DFT results

Within r2SCAN meta-GGA, a Rh(C) center in 4H-carborundum (on the 2a site with 4 Si neighbours at a mean 1.89 Å) is found to have an unpaired-spin count for q = +1 of 0.0, an unpaired-spin count for q = 0 of 1 and an unpaired-spin count for q = -1 of 0.0.